Computed values

Within r²SCAN + SOC, TlInCl2 (space group P4mm) is found to have a valence spin splitting of 23 meV and a conduction spin splitting of 310 meV.

orthorhombic Li4Sr3P4 (space group Immm) was studied in r²SCAN + SOC, where its valence spin splitting equals 0.00 meV, its valence spin splitting coefficient α equals 0.00 eV Å, its conduction spin splitting equals 0.00 meV and its conduction spin splitting coefficient α equals 0.00 eV Å.

Within r²SCAN + SOC, LuO(NO3) (space group Aem2) is found to have a valence spin splitting of 2 meV and a conduction spin splitting of 0.00 meV.

trigonal CaTiTeO6 (space group P312) was studied in r²SCAN + SOC, where its valence spin splitting equals 0.00 meV and its conduction spin splitting equals 0.00 meV.

Within r²SCAN + SOC, monoclinic BiInSeS2 (space group P21/m) is found to have a valence spin splitting of 0.00 meV, a valence spin splitting coefficient α of 0.00 eV Å, a conduction spin splitting of 0.00 meV and a conduction spin splitting coefficient α of 0.00 eV Å.

Within r²SCAN + SOC, rhombohedral Na3PO4·3H2O (space group R3) is found to have a valence spin splitting of 0.00 meV and a conduction spin splitting of 0.00 meV.

triclinic CaH2Br2 (space group P-1) was studied in r²SCAN + SOC, where its valence spin splitting equals 0.00 meV, its valence spin splitting coefficient α equals 0.00 eV Å, its conduction spin splitting equals 0.00 meV and its conduction spin splitting coefficient α equals 0.00 eV Å.

Within r²SCAN + SOC, tetragonal Rb2ZrBr2Cl4 (space group I4/mmm) is found to have a valence spin splitting of 0.00 meV, a valence spin splitting coefficient α of 0.00 eV Å, a conduction spin splitting of 0.00 meV and a conduction spin splitting coefficient α of 0.00 eV Å.